{"formula": "ordered CuAl0.75Ga0.25O2", "sg": "P-3m1, trigonal", "xc": "BLYP+U", "theoretical minimum direct band gap [eV]": 2.997}